Crystal & Symmetry & Case & Method & Theoretical E$_{gap}$ [eV] \\
\hline
NiCu intermetallic & No. 187 & - & PBEsol+SOC & 0.00 \\
Sc$_2$HfInC (scandium hafnium indium carbide) & No. 123 & +1.5% uniaxial strain along [110], other dimensions held & TASK & 0.00 \\
TiW$_2$MoSi$_8$ (titanium tungsten molybdenum silicide) & No. 65 & - & HISS & 0.00 \\
Cs$_2$MgSnCl$_6$ (cesium magnesium tin chloride) & No. 225 & - & DD-RSH-CAM & 5.05 \\